WTiV2O8 [C2/m, monoclinic], +1.5% uniaxial strain along [100]
functional: PET-OMat-S (machine-learned potential)
volume: 11.2 Å³/atom

Mn2HgTe3 [Imm2, orthorhombic]
functional: PBE
remark: not the ground state
computed band gap: 0.00 eV